Simulation summary

* hydroxylated α-quartz SiO₂(0001) with 9.7 geminal Si–OH per nm², band of the bend of OH bonded to Si (mixed with the antisymmetric Si-O stretch of OH bonded to Si; 6 modes per cell) at the reacting site before the step O-H* + HfCl4 → O-HfCl3* + HCl, 1.4 nm² surface cell: PBEsol (remark: such values missed their lab check in r2SCAN+rVV10) harmonic vibrational frequency (intensity-weighted average) 1053 cm^-1